SnCaAg2Cl6 (#146) was studied in PBEsol, where its m_e* equals 1.71 m_e.
Pb4SSeTe2 (R3m) was studied in r2SCAN (remark: doubtful), where its m_e* equals 0.16 m_e.
CaSF6 (#5) was studied in PBEsol (remark: doubtful), where its m_e* equals 3.29 m_e.
Within LDA, GaAg2BSe2S2 (#5) is found to have a m_e* of 0.14 m_e.
Cd6Se2TeS3 (#1) was studied in PBEsol, where its m_e* equals 0.07 m_e.
Within r2SCAN, Au2SrBa4S7O (#8) is found to have a m_e* of 0.39 m_e.
Within HSE06, GaCs2F5 (#123) is found to have a m_e* of 0.56 m_e.
Bi3Mg4Rb (#123) was studied in r2SCAN (remark: doubtful: two programs disagree under PBEsol), where its m_e* equals 0.37 m_e.